Calculated properties

When Mg4HfZr3Rh4Ga4 (space group P-43m, cubic) is calculated with PBEsol, the refractive index at 193 nm is 1.324 and the extinction coefficient at 193 nm is 2.044. We ran r²SCAN on BaCa3Au2O4Cl2 (space group Pm, monoclinic) and found that its transverse speed of sound in a polycrystal is 1.935 km/s and its elastic Debye temperature is 236.5 K. When the KCoCl3(10-10) surface (space group P63/mmc, hexagonal) (thickness t = 11.8 Å) is calculated with PBEsol, the net moment is 0.60 μB/atom. We ran BEEF-vdW on a two-dimensional crystal of NbNiTe5 (space group Cmcm, orthorhombic) (1 ML) and found that its density of states within about 0.2 eV of the Fermi level is 0.327 states/eV per atom. We ran AK13 on In2Al2Se3Te (space group Pm, monoclinic) and found that its hole mass (harmonic mean over directions) is 0.608 m_e. When a sheet of VNi2Te3 (space group P21/m) (1 layer) is calculated with r²SCAN (remark: doubtful: it includes the strain energy of another functional's geometry), the energy of formation is -0.32 eV/atom. We ran AM05 on a Nb-for-Ta substitution (NbTa) in Ta3Zn2N (space group P4132, cubic) (substituted fraction x = 1/12) (remark: doubtful: it includes the strain energy of another functional's geometry) and found that its substitution energy is -0.08 eV. When a neutral Sc interstitial (Sc_i) in MgSc2HfO6 (space group R3, rhombohedral) (40-site supercell) is calculated with HSE06, the computed widest gap near the Fermi level is 4.813 eV, the computed gap between filled and empty levels is 0.000 eV, the net spin moment of the cell is 1 μB and the largest spin moment on one atom is 0.184 μB.